We ran r2SCAN on ScIr4ZnGa2 (P4/mmm) and found that its formation energy is -0.65 eV per atom.
We ran r²SCAN+rVV10 on TaAuRb$_2$Se$_4$ (Fddd, orthorhombic) and found that its formation energy is -1.04 eV per atom.
When Rh$_2$LaB (P6$_2$22, hexagonal) is calculated with r2SCAN, the formation energy is -0.68 eV per atom.
When ScAgRbBr$_5$ (C2/c, monoclinic) is calculated with r²SCAN+rVV10, the formation energy is -1.56 eV per atom.
We ran r²SCAN+U on Sr3LaV2O8 (Amm2) and found that its formation energy is -3.13 eV per atom.
When Ga$_2$Au$_2$AgBa (P$\bar{3}$m1, trigonal) is calculated with r2SCAN, the formation energy is -0.49 eV per atom.
We ran r²SCAN+rVV10 on C$_{11}$H$_{10}$N$_4$O$_3$S$_2$ (P$\bar{1}$, triclinic) and found that its formation energy is -0.12 eV per atom.
When Ca$_3$Sr$_2$Sb$_3$ (P6$_3$/mcm, hexagonal) is calculated with r²SCAN+rVV10, the formation energy is -1.18 eV per atom.
When GaZn$_8$Au$_6$ (R$\bar{3}$, rhombohedral) is calculated with r2SCAN, the formation energy is -0.21 eV per atom.
We ran r²SCAN+rVV10 on C$_4$H$_2$CuN$_2$O$_2$ (C2/c, monoclinic) and found that its formation energy is -0.27 eV per atom.
When C5H5N9O6 (P-1) is calculated with r²SCAN+rVV10, the formation energy is -0.05 eV per atom.
When NASICON-type LiZr$_2$P$_3$O$_{12}$ (R$\bar{3}$c, rhombohedral) is calculated with r2SCAN, the formation energy is -2.93 eV per atom.
We ran r²SCAN+rVV10 on SrCa2Bi2 (P-3m1) and found that its formation energy is -1.09 eV per atom.
We ran r2SCAN on PdY$_2$La (Cmcm, orthorhombic) and found that its formation energy is -0.44 eV per atom.
When PtNi$_4$La$_2$Ge$_3$ (P$\bar{4}$m2, tetragonal) is calculated with r2SCAN, the formation energy is -0.66 eV per atom.
When NiCu$_3$Cl$_8$ (C2/m, monoclinic) is calculated with r²SCAN+U+rVV10, the formation energy is -0.81 eV per atom.